Computed values

compound  symmetry  method  result
NbIrZn2  F-43m  DFT (r2SCAN)  average partial charge on niobium by Bader partitioning 1.22 e; average partial charge on iridium by Bader partitioning -1.59 e; average partial charge on zinc by Bader partitioning 0.18 e
Ca3P2  Ia-3  r2SCAN+rVV10  average partial charge on calcium by Bader partitioning 1.43 e; average partial charge on phosphorus by Bader partitioning -2.14 e
CsZnGaAs2  C2/m  r2SCAN+rVV10  average partial charge on cesium by Bader partitioning 0.75 e; average partial charge on zinc by Bader partitioning 0.55 e; average partial charge on gallium by Bader partitioning 0.68 e; average partial charge on arsenic by Bader partitioning -0.99 e
Tl2SrCaBr6  R3  r2SCAN+rVV10  average partial charge on thallium by Bader partitioning 0.71 e; average partial charge on strontium by Bader partitioning 1.59 e; average partial charge on calcium by Bader partitioning 1.57 e; average partial charge on bromine by Bader partitioning -0.76 e